Calculated properties

r2SCAN+rVV10 predicts that an unsupported (111) nanosheet comprising 3 cationic layers of c-HfO2 (Fm-3m) (adsorbates: none, symmetry: constrained) (remark: not checked against measurements; keeps its phase only while its symmetry is held) has a cation layer 1 effective coordination number (layers numbered from the surface, mean of top and bottom) of 7.0 and a cation layer 2 effective coordination number (layers numbered from the surface, mean of top and bottom) of 8.0.

r2SCAN+rVV10 predicts that a Pca2_1 Hf0.5Zr0.5O2 (001) slab in vacuum (6 cation layers) (bulk Ps along c, interleaved Hf and Zr atomic layers, nothing adsorbed, faces named from the direction of Ps as cut) (remark: not checked against measurements; the film left that phase as it relaxed, and what it became depends on the search) has a cation layer 1 effective coordination number (layers numbered from the +P face) of 4.8, a cation layer 2 effective coordination number (layers numbered from the +P face) of 5.9, a cation layer 3 effective coordination number (layers numbered from the +P face) of 6.3, a cation layer 4 effective coordination number (layers numbered from the +P face) of 6.4, a cation layer 5 effective coordination number (layers numbered from the +P face) of 6.2 and a cation layer 6 effective coordination number (layers numbered from the +P face) of 4.8.

r2SCAN+rVV10 predicts that a vacuum-separated ZrO2 (111) slab containing 8 cation layers and constructed from the monoclinic structure (space group P21/c) (lateral cell dimensions optimized, as-cut areas used, no adsorbates) (remark: not checked against measurements) has a cation layer 1 effective coordination number (layers numbered from the surface, mean of top and bottom) of 5.6, a cation layer 2 effective coordination number (layers numbered from the surface, mean of top and bottom) of 6.7, a cation layer 3 effective coordination number (layers numbered from the surface, mean of top and bottom) of 6.7 and a cation layer 4 effective coordination number (layers numbered from the surface, mean of top and bottom) of 6.7.